Calculated properties

CrCo2PdN (P4/mmm, no. 123), uniaxially strained by +2.4% along [001] by DFT (r2SCAN) (remark: doubtful: two programs disagree under PBEsol) → strain energy Es 1.669 meV atom⁻¹, uniaxial stress σ (positive in tension) 2.521 GPa
beta-CuGaO2, uniaxially strained by -2.4% along [001], zero transverse strain by DFT (PBEsol) → strain energy Es 4.867 meV atom⁻¹, uniaxial stress σ (positive in tension) -5.157 GPa
TaNb2Mo2W6 (Cm), -3% biaxial strain in the (100) plane, other dimensions held by SevenNet-0 (machine-learned potential) → strain energy Es 57.09 meV atom⁻¹, mean in-plane stress (negative in compression) -19.69 GPa
In7GaP5Sb3 (R3m, no. 160), -0.75% (0001) biaxial strain by HSEsol → strain energy Es 1.292 meV atom⁻¹, mean in-plane stress (negative in compression) -1.023 GPa
Mg4Zn3O7 (R3m, no. 160), -3% (11-20) biaxial strain by rigid-ion Morse (force field) → strain energy Es 20.00 meV atom⁻¹, mean in-plane stress (negative in compression) -11.94 GPa
YAuOS (Cmme), +1% biaxial strain in the (001) plane by PET-OMat-S+D3(BJ) (machine-learned potential) → strain energy Es 1.840 meV atom⁻¹, mean in-plane stress (negative in compression) 1.708 GPa
Pb3CdSSe3 (Imm2, no. 44), uniaxially strained by +1% along [100] by rVV10 → strain energy Es 0.505 meV atom⁻¹, uniaxial stress σ (positive in tension) 0.572 GPa
Zr2NiS4 (Cm, no. 8), uniaxially strained by -4.5% along [010], zero transverse strain by GFN1-xTB (tight binding) (remark: doubtful: it relaxed to a cell whose proportions differ from the given one's by over 8%) → strain energy Es 12.05 meV atom⁻¹, uniaxial stress σ (positive in tension) -4.294 GPa
KNa2YCl6 (R3, no. 146), -3% (0001) biaxial strain by DFT (r2SCAN) → strain energy Es 5.866 meV atom⁻¹, mean in-plane stress (negative in compression) -1.049 GPa
CsMnBr3 (P63/mmc), -2% biaxial strain in the (0001) plane by PET-OMat-S (machine-learned potential) (remark: not the ground state) → strain energy Es 2.540 meV atom⁻¹, mean in-plane stress (negative in compression) -0.610 GPa
PuRh3 (Pm-3m, no. 221), under biaxial strain of +3.6% in the (111) plane, other dimensions fixed by PET-OMat-S (machine-learned potential) → strain energy Es 49.62 meV atom⁻¹, mean in-plane stress (negative in compression) 13.14 GPa
CsCuCoS2 (I-4m2), +1.5% uniaxial strain along [001] by MACE-MPA-0 (machine-learned potential) → strain energy Es 0.667 meV atom⁻¹, uniaxial stress σ (positive in tension) 0.659 GPa